Computed values

When Rb3PbNp2O9 [P-3m1] is calculated with r²SCAN shifted to the HSE06 gap, the n<sub>o</sub>(589 nm) is 3.68 and the refractive index n in the crystallographic c direction at λ = 589 nm is 3.74.